## Al(N(CH3)2)2I/Al-terminated D0₂₃-ZrAl3(110)
r²SCAN+rVV10//rev-vdW-DF2 results
remark: the same calculation in rev-vdW-DF2 missed its lab check on binding energies; some starts fell apart, so it may be short-lived
harmonic free energy of adsorption at 10 Pa (200 °C): -1.64 eV
harmonic free energy of adsorption at 10 Pa (300 °C): -1.31 eV
harmonic free energy of adsorption at 10 Pa (400 °C): -0.99 eV

## Al(CH3CH(CH2)CH3)Cl2 adsorbed on Al/Ru-terminated RuAl(110)
RPBE//rev-vdW-DF2 results
remark: the same calculation in rev-vdW-DF2 missed its lab check on binding energies
harmonic free energy of adsorption at 10 Pa (200 °C): 0.44 eV
harmonic free energy of adsorption at 10 Pa (300 °C): 0.73 eV
harmonic free energy of adsorption at 10 Pa (400 °C): 1.03 eV